crystal	symmetry	system	method	MLIP migration barrier of interstitial C along the lowest-energy path [eV]
nickel silicide Ni25Si9	P-3	ion: C, by: interstitial, directions: 1	a learned potential (on structures that it relaxed and DFT didn't)	0.66